the reaction RuCl2(CO)3(g) + 1/3 Al(CH3)3(g) → Ru(s) + 1/3 AlCl3(g) + CH3Cl(g) + 3 CO(g) was studied in rev-vdW-DF2 (remark: this method missed its lab check, putting depositions too far uphill), where its electronic reaction energy equals 1.40 eV, its reaction free energy with each gas at 1 bar (200 °C) equals -0.62 eV, its reaction free energy with each gas at 1 bar (300 °C) equals -1.01 eV and its reaction free energy with each gas at 1 bar (400 °C) equals -1.39 eV.